DFT results

r2SCAN+rVV10 run on TiNa2O3 (#14) finished: net magnetization = 0.0 μB/atom
r2SCAN run on Bi2CaLi (#225) finished: net magnetization = 0.0 μB/atom
r2SCAN+D4 run on LuSeCl (Pmmn) finished: net magnetization = 0.0 μB/atom
r2SCAN run on Rh2O3 (Pbca) finished: net magnetization = 0.0 μB/atom
r2SCAN run on TiIn2F6 (#186) finished: net magnetization = 0.0 μB/atom
r2SCAN+rVV10 run on NiRaS2 (#63) finished: net magnetization = 0.0 μB/atom
r2SCAN run on Ge2TaSe4 (#156) (remark: the magnetic order is undecided) finished: net magnetization = 0.1 μB/atom
r2SCAN run on ScBeC (P4/nmm) finished: net magnetization = 0.0 μB/atom